Calculated properties

HSE06 gives Mg<sub>4</sub>Rh<sub>2</sub>Ag<sub>3</sub>(10-10) surface (P-3m1, #164) (7.7 Å slab) (remark: doubtful: it includes the strain energy of another functional's geometry) a surface energy σ of 1.40 J/m².

r2SCAN predicts that NiCu<sub>5</sub>(100) surface (C2/m, #12) (3.8 Å slab) has a surface energy σ of 1.85 J/m².

HSE12s predicts that Mo<sub>6</sub>Ag(100) surface (Fmmm, #69) (7.8 Å slab) (remark: doubtful: it includes the strain energy of another functional's geometry) has a surface energy σ of 2.92 J/m².

r2SCAN+D3(BJ)+SOC gives Mg<sub>6</sub>Ga<sub>5</sub>Al(001) surface (Immm, #71) (12.8 Å slab) (remark: doubtful: it includes the strain energy of another functional's geometry) a surface energy σ of 0.91 J/m².

HSE06 predicts that ZrPd<sub>2</sub>Zn<sub>2</sub>(101) surface (P4/mbm, #127) (10.6 Å slab) (remark: doubtful: it includes the strain energy of another functional's geometry) has a surface energy σ of 1.44 J/m².

r2SCAN predicts that Sc<sub>4</sub>Au<sub>3</sub>Sn(10-10) surface (R-3m, #166) (5.6 Å slab) has a surface energy σ of 1.16 J/m².

r2SCAN gives PdAg<sub>3</sub>(10-10) surface (P6<sub>3</sub>/mmc, #194) (9.8 Å slab) a surface energy σ of 1.05 J/m².

PET-OMAD-S (machine-learned potential) gives Ba<sub>3</sub>Ag<sub>2</sub>Zn<sub>4</sub>(001) surface (C2/m, #12) (8.9 Å slab) a surface energy σ of 0.43 J/m².